At the r²SCAN+U level, Cu2FeAlO5 [P-1] shows a calculated minimum vertical gap between the valence and conduction bands of 1.02 eV.

According to r²SCANh, Fe13Mg3O32V8 [No. 12] has a calculated minimum vertical gap between the valence and conduction bands of 0.91 eV, a density of 4.88 g cm⁻³ and an energy relative to competing phases of 1 meV per atom.

At the HSE level, BaMgO6SrW [No. 216] shows a calculated minimum vertical gap between the valence and conduction bands of 4.40 eV.

At the HSE level, CuCr3TeS4 [Pna21] shows a calculated minimum vertical gap between the valence and conduction bands of 0.44 eV.